DFT results

- Mo diffusing through the bulk of bcc W: RPBE (remark: the same calculation in r2SCAN missed its lab check) migration barrier of the pair of substitutional Mo and a vacancy on W sites 1.67 eV